First-principles data

Formula; Symmetry; System; Functional; Result
orthorhombic LiTaNb2N4; Pnnm; (1 0 1) slab; r²SCAN; work function Φ 3.5 eV
tetragonal WFe4SiB2; I4/mcm; -; r2SCAN with spin-orbit coupling, self-consistent; "self-consistent r2SCAN magnetocrystalline anisotropy constant K 1.45 MJ/m³; magnetocrystalline anisotropy energy (MAE) per magnetic atom from self-consistent r²SCAN calculations 0.194 meV"
monoclinic SrSiN2; P21/c; -; r2SCAN+rVV10; formation energy per atom -1.5 eV atom⁻¹
rhombohedral Ga3VO7; R3m; -; DD-r2SCANH with spin-orbit coupling; DD-r2SCANH minimum direct gap minus fundamental gap 0.02 eV
trigonal WBe2C2; P-3m1; -; r²SCAN; V/N 8 Å³/atom
cubic V4(BO4)(PO4); F-43m; -; r2SCAN+U; computed E_gap 1.6 eV
Zr5Al3C2; Pmma; -; r²SCAN; V/N 17 Å³/atom
Li3Cu3Ni2O8; R-3m; -; r2SCAN+U; "largest local moment 1.67 Bohr magnetons; net magnetization 0.50 T; energy of the lowest non-ferromagnetic order relative to the ferromagnetic state -29 meV per magnetic atom"